{"formula": "ordered InGa0.5Al0.5O3", "sg": "No. 146", "xc": "PBE0@PBE", "computed band gap [eV]": 4.11}